With mBJ, we obtain for Ba6N2AsP (Fm-3m) a hole mass (harmonic mean over directions) of 0.513 m_e.
Calculations on Al4GaP3As2 (Cm) with PBEsol yield a hole mass (harmonic mean over directions) of 0.348 m_e.
With PBEsol, we obtain for ZrGeO4 (P2_1/c) a hole mass (harmonic mean over directions) of 1.059 m_e, a shear modulus (Hill average) of 114.6 GPa, a Young's modulus (Hill average) of 294.5 GPa, a highest zone-centre vibration of the computed cell of 770.2 cm⁻¹, a Poisson's ratio (Hill average) of 0.285 and a longitudinal speed of sound in a polycrystal of 7.847 km/s.
With LAK, we obtain for RbSn4P3O12 (F-43c) a hole mass (harmonic mean over directions) of 2.399 m_e.
Calculations on Al3InB2N6 (P1) with PBE+D3(BJ) yield a hole mass (harmonic mean over directions) of 0.930 m_e.
Calculations on Sr4Hf2ZrTiO12 (P4/m) with PBEsol (remark: doubtful) yield a hole mass (harmonic mean over directions) of 2.018 m_e.
With TASK, we obtain for SnSi2GeO8 (P-1) a hole mass (harmonic mean over directions) of 1.392 m_e.
Calculations on In3GaSe4 (Pm) with PBE+D3(BJ) yield a hole mass (harmonic mean over directions) of 0.106 m_e.
With LDA, we obtain for NaGeSiN3 (Cm) a hole mass (harmonic mean over directions) of 1.570 m_e.
Calculations on P2S3 (P-1) with PBE+D3(BJ) yield a hole mass (harmonic mean over directions) of 1.009 m_e.
Calculations on LaYZr2O7 (Imma) with r2SCAN (remark: doubtful) yield a hole mass (harmonic mean over directions) of 0.888 m_e.
Calculations on SnSi5C6 (Pm) with PBE yield a hole mass (harmonic mean over directions) of 0.553 m_e.
Calculations on InS (C2/m) with r²SCAN+D4 yield a hole mass (harmonic mean over directions) of 0.416 m_e.
Calculations on BiSbSeTe2 (R3m) with LDA (remark: doubtful: the gap is so narrow that the bands may be inverted) yield a hole mass (harmonic mean over directions) of 0.091 m_e.
With PBEsol+D3, we obtain for ZnGeBr6 (R3) a hole mass (harmonic mean over directions) of 1.051 m_e, a shear modulus (Hill average) of 12.74 GPa, a Young's modulus (Hill average) of 32.08 GPa, an elastic constant C11 of 54.16 GPa and an elastic constant C12 of 19.60 GPa.
Calculations on TaNb3O10 (P1) with r2SCAN yield a hole mass (harmonic mean over directions) of 4.075 m_e.
Calculations on a 2D form of alpha-MoTe2 (1 monolayer) with GLLB-SC yield a hole mass (harmonic mean over directions) of 0.666 m_e.
Calculations on HfPt2S6 (C2/m) with PBE yield a hole mass (harmonic mean over directions) of 1.064 m_e.
With LDA, we obtain for TiSiN2O (Cc) (remark: doubtful) a hole mass (harmonic mean over directions) of 1.986 m_e.
Calculations on Hf2GeSiO8 (I-4) with TASK (remark: doubtful) yield a hole mass (harmonic mean over directions) of 1.454 m_e.
Calculations on HfZrGe2O8 (P422) with LDA (remark: doubtful) yield a hole mass (harmonic mean over directions) of 3.848 m_e.
With PBE, we obtain for Y3BiO4SeS (Amm2) a hole mass (harmonic mean over directions) of 1.335 m_e.
With PBEsol, we obtain for Cs2Ga2Cl3F3 (R3m) a hole mass (harmonic mean over directions) of 1.465 m_e.
Calculations on Sn2Ge2TeSe3 (Cm) with r2SCAN yield a hole mass (harmonic mean over directions) of 0.236 m_e.
With PBE+D3(BJ), we obtain for Sn4S3Se5 (Pm) a hole mass (harmonic mean over directions) of 0.726 m_e.
Calculations on fluorite CdF2 (Fm-3m) with LDA (VWN) yield a hole mass (harmonic mean over directions) of 2.736 m_e.
Calculations on Bi2NbVO8 (I-4m2) with WC yield a hole mass (harmonic mean over directions) of 0.681 m_e.
Calculations on Be2CdZnTeSe3 (Cm) with PBEsol yield a hole mass (harmonic mean over directions) of 0.285 m_e, a shear modulus (Hill average) of 31.05 GPa, a Young's modulus (Hill average) of 79.96 GPa, a highest zone-centre vibration of the computed cell of 507.1 cm⁻¹ and an energy of mixing from Be2CdZnTe4 and Be2CdZnSe4 in the Cm structure of 1.405 meV/atom.
Calculations on Ga2Al3P4As (Cm) with revPBE yield a hole mass (harmonic mean over directions) of 0.280 m_e.
Calculations on Ge2COS (Cc) with PBE yield a hole mass (harmonic mean over directions) of 1.684 m_e.
With r²SCAN+D3(BJ), we obtain for LiBiCl4 (C2/m) (remark: doubtful) a hole mass (harmonic mean over directions) of 1.775 m_e.
Calculations on SnGeSeTe (R3m) with PBE yield a hole mass (harmonic mean over directions) of 0.206 m_e.